Al2Ga2Sc3N7 [R3m] | r2SCAN meta-GGA | CBM effective mass 0.45 m_e
CsCl-type SrSe [Pm-3m] | DFT (PBEsol) | CBM effective mass 0.39 m_e
ordered Ga0.6Al0.4P0.8As0.2 [R3m] | DFT (PBEsol) | CBM effective mass 0.35 m_e
CsRbMnCl4Br2 [I-4m2] | DFT (PBEsol) | CBM effective mass 0.77 m_e